According to r2SCAN, CuZnF5 (space group P2_1/c) has a bulk modulus B_0 of 56 GPa.
At the r2SCAN level, Ni3AuAl2 (space group P4/mmm) shows a ⟨q_Bader⟩(Ni) of -1.15 e, a ⟨q_Bader⟩(Au) of -0.40 e and a ⟨q_Bader⟩(Al) of 1.92 e.
At the r2SCAN level, La(SeO3)F (space group P-1) shows a mean Bader basin volume V_Bader of La of 19.1 Å^3, a mean Bader basin volume V_Bader of Se of 19.0 Å^3, a mean Bader basin volume V_Bader of O of 17.8 Å^3 and a mean Bader basin volume V_Bader of F of 19.1 Å^3.
According to r2SCAN, Tl2O3 (space group Ia-3) has an EFG V_zz (O) of 2.91 ×10²¹ V/m², an oxygen electric field gradient (EFG) asymmetry parameter of 0.69, an O quadrupolar coupling magnitude of 1.80 MHz and a highest O NQR frequency of 0.501 MHz.
According to r2SCAN+rVV10, LaTe2 (space group Immm) has an energy spacing of the two uppermost valence bands of 0.06 eV.
According to r2SCAN, CuTi2Se4 (space group Fd-3m) has a bare conduction-electron plasma energy E_p of 1.94 eV, a lowest-energy plasmon of 19.18 eV, a solar absorptance α_s (opaque) of 63 %, a luminous transmittance T_lum for a 10 nm thin film of 37 % and an interband ε_2 averaged over 800–2500 nm of 10.
At the r2SCAN level, V2CoIr2CuAl2 (space group P-4m2) shows a real part of the relative permittivity at 633 nm of 11 and an imaginary part of the dielectric constant at a wavelength of 633 nm of 15.
According to r2SCAN+rVV10 shifted to the HSE06 gap, Cs3Pr2HoSe6 (space group C2/m) has a refractive index n (λ → ∞) of 2.28, a high-frequency dielectric constant of 5.22, an index of refraction at 589 nm of 2.44, a long-wavelength Δn of 0.088, a birefringence at 589 nm of 0.127 and an Abbe's number of 9.7.
At the r2SCAN level, Sm4Co3Ga16 (space group P4/mmm) shows a volume-normalised absorption cross-section of a small spherical particle in water over 400–700 nm of 9.6 μm²/μm³ and a volume-normalised absorption cross-section of a small spherical particle in water over 700–1350 nm of 3.4 μm²/μm³.
According to r2SCAN, TiVB (space group Cmcm) has a net magnetization of 0.00 μB/atom.
According to r2SCAN, the 193Ir Mössbauer resonance in WFe4Ir (space group F-43m) has an Ir Mössbauer isomer shift with respect to iridium metal of 0.20 mm/s and an Ir Mössbauer ΔE_Q of 0.00 mm/s.
According to r2SCAN, CaAu2Ga5 (space group C2/m) has a plasma frequency of 5.45 eV, an rms band velocity at the Fermi level of 8.05 ×10⁵ m/s, a resistivity–mean free path product (ρλ) of 14.0 ×10⁻¹⁶ Ω m², a ħω_p,min of 4.94 eV, a maximum plasma frequency of 5.90 eV and a resistivity × MFP along the best axis of 12.4 ×10⁻¹⁶ Ω m².
At the r2SCAN level, YZrRu2 (space group P4/mmm) shows a R(450 nm) of 44 %, a R(550 nm) of 47 %, a R(633 nm) of 53 % and a R(650 nm) of 54 %.
According to r2SCAN+rVV10, Na3USn2Te6 (space group C2/m) has an electron effective mass m_e* along the a direction of 2.8 m0, an electron m* (∥ b) of 2.9 m0 and an effective mass of electrons along the ab-plane normal of 39 m0.
According to r2SCAN+U+rVV10, K2PbCrCl6 (space group P-1) has a formation energy relative to the convex hull of 51 meV per atom, a density of 3.28 g/cc and a heat of formation with spin-orbit effects included of -1.663 eV atom⁻¹.
At the r2SCAN shifted to the HSE06 gap level, CsBeH3 (space group C2/m) shows an E_onset (direct absorption, α = 1/μm) of 5.68 eV, a computed onset energy in excess of the band gap E_g of 0.48 eV, an E_onset (direct absorption, α = 10/μm) of 6.15 eV, a direct-transition absorption coefficient α(589 nm) of 0.00 per μm and a limiting efficiency of a 0.5-micrometre-thick solar cell based on the direct absorption spectrum of 0.0 %.